When Sc3Cu2Ga3 in Cmcm, No. 63 is calculated with LDA, the D(E) averaged from about 0.4 eV below to about 0.4 eV above EF is 0.689 states/eV per atom.
We ran HSE on a calcium-for-barium substitution in BaZn2 in Imma, No. 74 (1/8 substitution) and found that its substitution energy is -0.05 eV.
We ran r²SCAN on a (001) slab of Ta5Ru6Pt in Immm, No. 71 (6.3 Å thick film) and found that its D(E) averaged from about 0.2 eV below to about 0.2 eV above EF is 0.827 states/eV per atom.
When LaInZnTeSe2 in Pm is calculated with MACE-MPA-0 (machine-learned potential), the compression modulus is 18 GPa.